- aragonite CaCO3 in Pnma, S on O's site, site 4c at 0.1 0.25 0.58, in the growth that favours it most: r2SCAN with HSE06 band edges (remark: further charges may be stable) E_form (E_F at midgap) 1.40 eV
- tetragonal SnAgMg2 in P4/mmm, (001)-oriented surface, outermost layer Sn, subsurface Mg and, on the other side, outermost layer Mg, subsurface Ag: r²SCAN mean E_surf 0.57 J m-2, average isotropic surface stress (positive = tensile) 0.3 N/m